{"compound": "an isolated pair of neutral Cu and Pt atoms", "system": "lowest electronic state found, spin-unrestricted", "method": "scalar-relativistic r2SCAN", "expectation value of S² (0.8 Å apart)": 0.76, "expectation value of S² (0.9 Å apart)": 0.77, "expectation value of S² (1 Å apart)": 0.77, "expectation value of S² (1.1 Å apart)": 0.77, "expectation value of S² (1.2 Å apart)": 0.76, "expectation value of S² (1.3 Å apart)": 0.76}
{"compound": "pair of neutral B and Bi atoms in vacuum", "system": "lowest state identified, spin-unrestricted SCF", "method": "scalar-relativistic r2SCAN", "expectation value of S² (1.8 Å apart)": 2.01, "expectation value of S² (2 Å apart)": 2.02}
{"compound": "pair of neutral Y and Lu atoms in vacuum", "system": "lowest state identified, spin-unrestricted SCF", "method": "scalar-relativistic r2SCAN", "expectation value of S² (0.8 Å apart)": 2.01, "expectation value of S² (0.9 Å apart)": 2.02, "expectation value of S² (1 Å apart)": 0.00, "expectation value of S² (1.1 Å apart)": 0.00, "expectation value of S² (1.2 Å apart)": 2.01, "expectation value of S² (1.3 Å apart)": 6.01}
{"compound": "pair of neutral Ca and Re atoms in vacuum", "system": "lowest state identified, spin-unrestricted SCF", "method": "scalar-relativistic r2SCAN", "expectation value of S² (0.7 Å apart)": 0.75, "expectation value of S² (0.8 Å apart)": 0.76, "expectation value of S² (0.9 Å apart)": 0.76, "expectation value of S² (1 Å apart)": 0.75, "expectation value of S² (1.1 Å apart)": 0.76, "expectation value of S² (1.2 Å apart)": 0.76}
{"compound": "isolated neutral Y–Y atom pair", "system": "lowest state identified, spin-unrestricted SCF", "method": "scalar-relativistic r2SCAN", "expectation value of S² (0.7 Å apart)": 2.00, "expectation value of S² (0.8 Å apart)": 2.01, "expectation value of S² (0.9 Å apart)": 2.01, "expectation value of S² (1 Å apart)": 2.01, "expectation value of S² (1.1 Å apart)": 0.00, "expectation value of S² (1.2 Å apart)": 6.01}
{"compound": "pair of neutral Cr and Lu atoms in vacuum", "system": "lowest state identified, spin-unrestricted SCF", "method": "scalar-relativistic r2SCAN", "expectation value of S² (1.3 Å apart)": 0.76, "expectation value of S² (1.4 Å apart)": 0.76, "expectation value of S² (1.5 Å apart)": 3.77, "expectation value of S² (1.6 Å apart)": 3.79, "expectation value of S² (1.8 Å apart)": 3.90, "expectation value of S² (2 Å apart)": 4.21}
{"compound": "an isolated pair of neutral Kr and In atoms", "system": "lowest electronic state found, spin-unrestricted", "method": "scalar-relativistic r2SCAN", "expectation value of S² (3.5 Å apart)": 0.76}
{"compound": "pair of neutral Co and Ir atoms in vacuum", "system": "lowest state identified, spin-unrestricted SCF", "method": "scalar-relativistic r2SCAN", "expectation value of S² (0.8 Å apart)": 2.12, "expectation value of S² (0.9 Å apart)": 2.14, "expectation value of S² (1 Å apart)": 2.14, "expectation value of S² (1.1 Å apart)": 2.13, "expectation value of S² (1.2 Å apart)": 2.00, "expectation value of S² (1.3 Å apart)": 2.01}
{"compound": "pair of neutral V and Te atoms in vacuum", "system": "lowest state identified, spin-unrestricted SCF", "method": "scalar-relativistic r2SCAN", "expectation value of S² (0.3 Å apart)": 1.76, "expectation value of S² (0.35 Å apart)": 0.76, "expectation value of S² (0.4 Å apart)": 0.75, "expectation value of S² (0.45 Å apart)": 0.76, "expectation value of S² (0.5 Å apart)": 0.76, "expectation value of S² (0.6 Å apart)": 0.76}
{"compound": "pair of neutral Ba and Re atoms in vacuum", "system": "lowest state identified, spin-unrestricted SCF", "method": "scalar-relativistic r2SCAN", "expectation value of S² (0.4 Å apart)": 0.77, "expectation value of S² (0.45 Å apart)": 0.76, "expectation value of S² (0.5 Å apart)": 0.76, "expectation value of S² (0.6 Å apart)": 0.77, "expectation value of S² (0.7 Å apart)": 4.13, "expectation value of S² (0.8 Å apart)": 0.76}
{"compound": "an isolated pair of neutral C and Hf atoms", "system": "lowest electronic state found, spin-unrestricted", "method": "scalar-relativistic r2SCAN", "expectation value of S² (0.5 Å apart)": 2.01, "expectation value of S² (0.6 Å apart)": 1.00, "expectation value of S² (0.7 Å apart)": 2.01, "expectation value of S² (0.8 Å apart)": 2.00, "expectation value of S² (0.9 Å apart)": 2.00, "expectation value of S² (1 Å apart)": 2.00}
{"compound": "an isolated pair of neutral Ar and Te atoms", "system": "lowest electronic state found, spin-unrestricted", "method": "scalar-relativistic r2SCAN", "expectation value of S² (1.2 Å apart)": 0.00, "expectation value of S² (1.3 Å apart)": 0.00, "expectation value of S² (1.4 Å apart)": 0.00, "expectation value of S² (1.5 Å apart)": 0.00, "expectation value of S² (1.6 Å apart)": 0.00, "expectation value of S² (1.8 Å apart)": 0.00}
{"compound": "pair of neutral Ga and Zr atoms in vacuum", "system": "lowest state identified, spin-unrestricted SCF", "method": "scalar-relativistic r2SCAN", "expectation value of S² (0.7 Å apart)": 3.77, "expectation value of S² (0.8 Å apart)": 3.77, "expectation value of S² (0.9 Å apart)": 3.77, "expectation value of S² (1 Å apart)": 3.77, "expectation value of S² (1.1 Å apart)": 0.76, "expectation value of S² (1.2 Å apart)": 0.76}
{"compound": "an isolated pair of neutral Na and Pt atoms", "system": "lowest electronic state found, spin-unrestricted", "method": "scalar-relativistic r2SCAN", "expectation value of S² (0.25 Å apart)": 0.75, "expectation value of S² (0.3 Å apart)": 0.75, "expectation value of S² (0.35 Å apart)": 0.76, "expectation value of S² (0.4 Å apart)": 0.76, "expectation value of S² (0.45 Å apart)": 0.76, "expectation value of S² (0.5 Å apart)": 0.76}
{"compound": "pair of neutral Ca and Ga atoms in vacuum", "system": "lowest state identified, spin-unrestricted SCF", "method": "scalar-relativistic r2SCAN", "expectation value of S² (0.5 Å apart)": 0.77, "expectation value of S² (0.6 Å apart)": 3.76, "expectation value of S² (0.7 Å apart)": 3.76, "expectation value of S² (0.8 Å apart)": 3.77, "expectation value of S² (0.9 Å apart)": 3.77, "expectation value of S² (1 Å apart)": 3.77}
{"compound": "pair of neutral O and Ti atoms in vacuum", "system": "lowest state identified, spin-unrestricted SCF", "method": "scalar-relativistic r2SCAN", "expectation value of S² (0.9 Å apart)": 2.00, "expectation value of S² (1 Å apart)": 2.00, "expectation value of S² (1.1 Å apart)": 2.00, "expectation value of S² (1.2 Å apart)": 2.00, "expectation value of S² (1.3 Å apart)": 2.00, "expectation value of S² (1.4 Å apart)": 2.01}
{"compound": "pair of neutral Lu and Ir atoms in vacuum", "system": "lowest state identified, spin-unrestricted SCF", "method": "scalar-relativistic r2SCAN", "expectation value of S² (1 Å apart)": 0.07, "expectation value of S² (1.1 Å apart)": 0.11, "expectation value of S² (1.2 Å apart)": 0.18, "expectation value of S² (1.3 Å apart)": 0.23, "expectation value of S² (1.4 Å apart)": 0.24, "expectation value of S² (1.5 Å apart)": 0.17}
{"compound": "an isolated pair of neutral Si and Cs atoms", "system": "lowest electronic state found, spin-unrestricted", "method": "scalar-relativistic r2SCAN", "expectation value of S² (0.6 Å apart)": 3.76, "expectation value of S² (0.7 Å apart)": 3.76, "expectation value of S² (0.8 Å apart)": 3.77, "expectation value of S² (0.9 Å apart)": 3.77, "expectation value of S² (1 Å apart)": 3.77, "expectation value of S² (1.1 Å apart)": 3.77}
{"compound": "pair of neutral Ti and Rh atoms in vacuum", "system": "lowest state identified, spin-unrestricted SCF", "method": "scalar-relativistic r2SCAN", "expectation value of S² (1.2 Å apart)": 0.79, "expectation value of S² (1.3 Å apart)": 0.76, "expectation value of S² (1.4 Å apart)": 0.76, "expectation value of S² (1.5 Å apart)": 0.76, "expectation value of S² (1.6 Å apart)": 0.88, "expectation value of S² (1.8 Å apart)": 0.84}
{"compound": "pair of neutral Na and Zn atoms in vacuum", "system": "lowest state identified, spin-unrestricted SCF", "method": "scalar-relativistic r2SCAN", "expectation value of S² (1 Å apart)": 0.77, "expectation value of S² (1.1 Å apart)": 0.77, "expectation value of S² (1.2 Å apart)": 0.76, "expectation value of S² (1.3 Å apart)": 0.76, "expectation value of S² (1.4 Å apart)": 0.76, "expectation value of S² (1.5 Å apart)": 0.76}
{"compound": "pair of neutral He and Ge atoms in vacuum", "system": "lowest state identified, spin-unrestricted SCF", "method": "scalar-relativistic r2SCAN", "expectation value of S² (2.2 Å apart)": 2.01, "expectation value of S² (2.4 Å apart)": 2.00}
{"compound": "pair of neutral C and V atoms in vacuum", "system": "lowest state identified, spin-unrestricted SCF", "method": "scalar-relativistic r2SCAN", "expectation value of S² (0.35 Å apart)": 0.75, "expectation value of S² (0.4 Å apart)": 0.75, "expectation value of S² (0.45 Å apart)": 0.75, "expectation value of S² (0.5 Å apart)": 3.75, "expectation value of S² (0.6 Å apart)": 3.75, "expectation value of S² (0.7 Å apart)": 3.76}
{"compound": "pair of neutral F and Ar atoms in vacuum", "system": "lowest state identified, spin-unrestricted SCF", "method": "scalar-relativistic r2SCAN", "expectation value of S² (1.4 Å apart)": 0.75, "expectation value of S² (1.5 Å apart)": 0.75, "expectation value of S² (1.6 Å apart)": 0.75, "expectation value of S² (1.8 Å apart)": 0.75, "expectation value of S² (2 Å apart)": 0.75, "expectation value of S² (2.2 Å apart)": 0.75}
{"compound": "pair of neutral Be and La atoms in vacuum", "system": "lowest state identified, spin-unrestricted SCF", "method": "scalar-relativistic r2SCAN", "expectation value of S² (0.4 Å apart)": 0.76, "expectation value of S² (0.45 Å apart)": 0.83, "expectation value of S² (0.5 Å apart)": 1.29, "expectation value of S² (0.6 Å apart)": 0.78, "expectation value of S² (0.7 Å apart)": 0.76, "expectation value of S² (0.8 Å apart)": 0.76}
{"compound": "pair of neutral I and Xe atoms in vacuum", "system": "lowest state identified, spin-unrestricted SCF", "method": "scalar-relativistic r2SCAN", "expectation value of S² (2.4 Å apart)": 0.75, "expectation value of S² (2.6 Å apart)": 0.75, "expectation value of S² (2.8 Å apart)": 0.75, "expectation value of S² (3 Å apart)": 0.75, "expectation value of S² (3.25 Å apart)": 0.75, "expectation value of S² (3.5 Å apart)": 0.75}
{"compound": "pair of neutral Ca and Nb atoms in vacuum", "system": "lowest state identified, spin-unrestricted SCF", "method": "scalar-relativistic r2SCAN", "expectation value of S² (0.6 Å apart)": 0.76, "expectation value of S² (0.7 Å apart)": 0.76, "expectation value of S² (0.8 Å apart)": 0.76, "expectation value of S² (0.9 Å apart)": 0.75, "expectation value of S² (1 Å apart)": 3.76, "expectation value of S² (1.1 Å apart)": 3.76}
{"compound": "pair of neutral C and P atoms in vacuum", "system": "lowest state identified, spin-unrestricted SCF", "method": "scalar-relativistic r2SCAN", "expectation value of S² (0.7 Å apart)": 0.76, "expectation value of S² (0.8 Å apart)": 0.76, "expectation value of S² (0.9 Å apart)": 0.76, "expectation value of S² (1 Å apart)": 0.76, "expectation value of S² (1.1 Å apart)": 0.76, "expectation value of S² (1.2 Å apart)": 0.76}
{"compound": "an isolated pair of neutral Li and Ta atoms", "system": "lowest electronic state found, spin-unrestricted", "method": "scalar-relativistic r2SCAN", "expectation value of S² (0.9 Å apart)": 0.00, "expectation value of S² (1 Å apart)": 0.00, "expectation value of S² (1.1 Å apart)": 0.00, "expectation value of S² (1.2 Å apart)": 0.00, "expectation value of S² (1.3 Å apart)": 0.00, "expectation value of S² (1.4 Å apart)": 0.00}
{"compound": "pair of neutral He and Ca atoms in vacuum", "system": "lowest state identified, spin-unrestricted SCF", "method": "scalar-relativistic r2SCAN", "expectation value of S² (1.2 Å apart)": 0.00, "expectation value of S² (1.3 Å apart)": 0.00, "expectation value of S² (1.4 Å apart)": 0.00, "expectation value of S² (1.5 Å apart)": 0.00, "expectation value of S² (1.6 Å apart)": 0.00, "expectation value of S² (1.8 Å apart)": 0.00}
{"compound": "isolated neutral Cl–Cl atom pair", "system": "lowest state identified, spin-unrestricted SCF", "method": "scalar-relativistic r2SCAN", "expectation value of S² (0.15 Å apart)": 2.00, "expectation value of S² (0.2 Å apart)": 2.00, "expectation value of S² (0.25 Å apart)": 2.00, "expectation value of S² (0.3 Å apart)": 2.00, "expectation value of S² (0.35 Å apart)": 0.00, "expectation value of S² (0.4 Å apart)": 0.00}
{"compound": "an isolated pair of neutral Mg and Ca atoms", "system": "lowest electronic state found, spin-unrestricted", "method": "scalar-relativistic r2SCAN", "expectation value of S² (1.5 Å apart)": 2.04, "expectation value of S² (1.6 Å apart)": 2.05, "expectation value of S² (1.8 Å apart)": 2.06, "expectation value of S² (2 Å apart)": 2.08, "expectation value of S² (2.2 Å apart)": 1.07, "expectation value of S² (2.4 Å apart)": 2.03}
{"compound": "pair of neutral Ga and Hf atoms in vacuum", "system": "lowest state identified, spin-unrestricted SCF", "method": "scalar-relativistic r2SCAN", "expectation value of S² (0.8 Å apart)": 3.76, "expectation value of S² (0.9 Å apart)": 3.77, "expectation value of S² (1 Å apart)": 0.76, "expectation value of S² (1.1 Å apart)": 0.76, "expectation value of S² (1.2 Å apart)": 0.77, "expectation value of S² (1.3 Å apart)": 0.77}